{"formula": "4H-SiC", "case": "copper interstitial, 4H host, orientation-averaged, defect in the +1 charge state, scattering by free electrons and holes omitted", "xc": "r2SCAN + T-matrix and Boltzmann transport", "remark": "this method missed its lab check on dopants that give free carriers; the defect's scattering is probably a little low", "defect concentration for a 10% reduction in lattice thermal conductivity at 300 K [cm⁻³]": 2.1e+18, "defect concentration for a 50% reduction in lattice thermal conductivity at 300 K [cm⁻³]": 6.3e+19}
{"formula": "cubic GaAs", "case": "phosphorus interstitial, defect charge +1, carrier-phonon scattering not included", "xc": "HSE06 (partly with r2SCAN force constants) + T-matrix and Boltzmann transport", "remark": "the same calculation in r2SCAN missed its lab check on dopants that give free carriers; the defect's scattering is probably a little low; from a small supercell, whose images affect the defect strongly", "defect concentration for a 10% reduction in lattice thermal conductivity at 300 K [cm⁻³]": 3.2e+18, "defect concentration for a 50% reduction in lattice thermal conductivity at 300 K [cm⁻³]": 5.3e+19}